DFT results

Cu4TiS4 in I-42m | DFT (r2SCAN) | shear modulus: 39.7 GPa | modulus of elasticity: 103 GPa | Poisson's ratio (μ): 0.29 | volumetric mass density: 4.62 g/cm3 | hydrostatic bulk modulus: 83.5 GPa | universal elastic anisotropy index: 0.18
Rh4Pt3Sn in C2/m, monoclinic | DFT (r2SCAN) | real part of the dielectric constant at a wavelength of 633 nm: -20 | Im(ε) at 633 nm: 24
Au4Sn2Sb in P21/m | DFT (r2SCAN) | orbital-resolved DOS at E_F for Au 5d (eV⁻¹ per Au atom): 0.12 | orbital-resolved DOS at E_F for Sn 5s (eV⁻¹ per Sn atom): 0.067 | orbital-resolved DOS at E_F for Sn 5p (eV⁻¹ per Sn atom): 0.59 | orbital-resolved DOS at E_F for Sb 5s (eV⁻¹ per Sb atom): 0.053 | orbital-resolved DOS at E_F for Sb 5p (eV⁻¹ per Sb atom): 0.58
Cs3RbK2As2 in P3m1, trigonal | r2SCAN+rVV10 shifted to the HSE06 gap | ordinary refractive index at 589 nm: 2.21 | index of refraction for c-polarized light (589 nm): 2.83
V3Pd in Cmmm, orthorhombic | DFT (r2SCAN) | real part of the dielectric constant at a wavelength of 633 nm: -3.1 | Im(ε) at 633 nm: 29
Y2Sc4Sn3O2 in I4/mmm | DFT (r2SCAN) | formation energy from the elements: -1.71 eV atom⁻¹
Zr3C2Bi in P6_3/mmc, hexagonal | DFT (r2SCAN) | Fermi-level density of states: 0.32 per eV per atom
Fr6NiSi2O8 in P-1, triclinic | r2SCAN+U shifted to the HSE06 gap | refractive index at 589 nm at 42° to the c axis: 1.79 | index of refraction at 27° to the a-axis for a wavelength of 589 nm: 1.80 | refractive index at 589 nm at 48° to the c axis: 1.83
Sr2PdPt3As4 in P-4m2, tetragonal | DFT (r2SCAN) | resistivity–mean free path product along the worst axis: 45.5 ×10⁻¹⁶ Ω m²
CaPb2TeO6 in P2_1/c, monoclinic | DFT (r2SCAN) | electron density-of-states effective mass: 1.2 mₑ | effective conduction band density of states (300 K): 3.3e+19 per cm³ | energy offset of the second conduction band from the first: 0.00 eV | hole eff. mass: 2.5 mₑ | valence band DOS mass: 4.0 mₑ | N_V (300 K): 2e+20 per cm³
Ba3Cu2RuO9 in C2/m, monoclinic, 99Ru Mössbauer spectrum | DFT (r2SCAN) | Ru isomer shift relative to Ru metal: 0.42 mm/s | signed quadrupole coupling constant (QCC) of Ru: 0.41 mm/s | V_zz(Ru): 5.33 ×10²¹ V/m² | electric field gradient asymmetry η at the ruthenium nucleus: 0.54
Tl-1212 TlBa2PrCu2O7 | DFT (r2SCAN) | ratio of bulk modulus to shear modulus: 1.95 | v_l: 5.05 km s⁻¹ | transverse sound velocity: 2.78 km s⁻¹ | average acoustic velocity: 3.10 km s⁻¹ | characteristic Debye temperature Θ: 376 K | minimum lattice thermal conductivity: 0.98 W/(m K)
Y4AuZn2Al in R-3m, rhombohedral | DFT (r2SCAN) | average Bader charge of Y: 1.53 e | average Bader charge of Au: -2.20 e | average Bader charge of Zn: -1.22 e | average Bader charge of Al: -1.50 e
TlGaCr2O8 in P-3m1, trigonal | DFT (r2SCAN) | electron effective mass in the ab plane: 5.0 mₑ | m_e* along c: 5.3 mₑ
Y5ZnTe4 in I4/m, tetragonal | r2SCAN+rVV10 | second-order elastic constant C11: 128 GPa | second-order elastic constant C12: 33.5 GPa | second-order elastic constant C13: 17.0 GPa | second-order elastic constant C33: 166 GPa | second-order elastic constant C44: 24.0 GPa | second-order elastic constant C66: 35.2 GPa
Ca6Pt2O in P2_1/c, monoclinic | DFT (r2SCAN) | resistivity–mean free path product along the worst axis: 52.0 ×10⁻¹⁶ Ω m²